Computed values

* Li5PTe (P4/mmm): PET-OMat-S (machine-learned potential) elastic modulus C44 42.84 GPa, ν_VRH 0.168, longitudinal wave speed cL in a polycrystal 5.167 km/s, vt (polycrystal) 3.263 km/s, Debye characteristic temperature from elastic data 415.1 K
* Al5 B2 P7 (No. 160): DFT-PBEsol effective mass of electrons 0.38 m_e
* Al2 Cd5 (No. 139), pressurized to 2.5 GPa: hybrid DFT (HSE06) calculated band gap 0.00 eV
* Cl1 Ga1 S1 (No. 160): GLLB-SC calculated band gap 4.64 eV